First-principles data

orthorhombic Bi1 Co1 Cu1 In1 (space group Pmc21, no. 26), (010) facet, slab thickness = 5.5 Å by DFT (PBEsol) -> mean distance to the nearest neighbour 2.551 Å, distance between the film's outermost nuclei 4.201 Å, shortest distance between two atoms 2.508 Å
cubic Cr1 Fe1 Ta2 (space group Fm-3m, no. 225), neutral Cr vacancy (V_Cr), supercell of 32 atoms by optB86b-vdW -> density of states within about 0.4 eV of the Fermi level 0.671 states/eV per atom
monoclinic Co3 Fe2 Ni2 (space group C2/m, no. 12) by r2SCAN meta-GGA -> lattice constant a 7.788 Å, lattice constant b 3.611 Å, lattice constant c 5.565 Å, density 8.733 g/cm³, mean distance to the nearest neighbour 2.422 Å, β of the conventional cell 99.48 °
monoclinic As5 Sb3 Sc10 Se2 (space group Pm, no. 6) by PET-OMAD-S (machine-learned potential) -> transverse speed of sound in a polycrystal 3.032 km/s, elastic Debye temperature 361.9 K